DFT results

Compound & Symmetry & Theory & Remark & Result \\
\hline
copper disulfide & P4_2/mnm & DFT-r2SCAN & - & magnetization M 0.00 Bohr magnetons per atom \\
Sn6RuLa3 & Cmcm & DFT-r2SCAN & - & magnetization M 0.00 Bohr magnetons per atom \\
δ-Al3Pd2 & - & DFT-r2SCAN & - & formation energy from the elements -0.80 eV atom⁻¹ \\
MgCd2O6 & C2/m & r2SCANh & - & computed bandgap 2.67 eV \\
RbEuAs2O7 & R3m & DFT-r2SCAN & the magnetic order is undecided & largest local moment 5.92 μB; saturation magnetisation μ_0M_s 0.32 T; energy advantage of parallel spin alignment over the best alternative arrangement 0.0 meV per magnetic atom \\
BiCuK2 & Cmcm & DFT-HSE06 & - & computed bandgap 1.29 eV \\
BeLiP & P4/nmm & AFQMC on cohesion (with the RPA's size correction) & - & E_coh (AFQMC) 3.57 eV atom⁻¹; correlation share of E_coh 37 % \\
CaMn2Bi2 & P-3m1 & r2SCAN+rVV10 & - & computed bandgap 0.46 eV \\